Crystal	Space group	Method	Cell volume per atom [A^3/atom]
La3RhAl3Ge2	P-62m	PET-OMat-S (machine-learned potential)	23
Bi2Sb2S3Te3	Pm	PET-OMat-S+D3(BJ) (machine-learned potential)	29
Pd4Cu3In2	C2/m	DFT (r2SCAN)	15
RbZnI3	C2/m	DFT (r2SCAN)	43
Mg6Sn2O	P-3m1	SevenNet-l3i5 (machine-learned potential)	19
Pb2SnMgTeS3	P-1	DFT (PBEsol)	25
In2Al3GaP6	Cm	GFN1-xTB (tight binding)	24
Hf5NbRu4	P4/mmm	PET-OMAD-S (machine-learned potential)	17